Simulation summary

tetragonal Ti2AlSb3 (titanium aluminum antimonide) (#115), (113) slab | r2SCAN | surface energy γ 1.0 J m⁻²
LiNbO3-type ZnTiO3 (#161) | r2SCAN | compression modulus 195 GPa
K16Na16GeO3(TeO3)15 (P3) | r2SCAN | volume 18 Å³/atom
hexagonal Cs3Mo2Cl9 (cesium molybdenum chloride) (#194), (10-10) slab | the study of adsorption in HSE06 (starting from r2SCAN's structures) | CO adsorption energy (HSE06) -0.07 eV